| crystal | theory | remark | 0 K bond dissociation energy [eV] |
|---|---|---|---|
| the gas-phase dissociation RuCl3(NH2) → RuCl3 + NH2 | ωB97M-V//ωB97X-D3(BJ) | not checked against measurements | 2.46 |
| the gas-phase dissociation Zn(OH) → Zn + OH | ωB97M-V//ωB97X-D3(BJ) | not checked against measurements | 1.74 |
| dissociation of Si(CF3)F into Si(CF3) and F in the gas phase | CCSD(T)//ωB97X-D3(BJ) | not checked against measurements | 6.26 |
| gas-phase dissociation NbEtF4 → NbF4 + C2H5 | PBE0-D3(BJ)//ωB97X-D3(BJ) | not checked against measurements | 2.14 |
| dissociation of IrOI2 into IrI2 and O in the gas phase | CCSD(T)//ωB97X-D3(BJ) | not checked against measurements; some of this molecule's thresholds have a large triples correction | 4.45 |
| the gas-phase dissociation Pd(allyl)(OH) → Pd(allyl) + OH | r2SCAN-D4//ωB97X-D3(BJ) | not checked against measurements | 3.59 |
| dissociation of SiCl3Br into SiCl3 and Br in the gas phase | ωB97M-V//ωB97X-D3(BJ) | not checked against measurements | 3.91 |
| dissociation of gaseous In(CF3)2 into In(CF3) and CF3 | PBE0-D3(BJ)//ωB97X-D3(BJ) | not checked against measurements | 0.84 |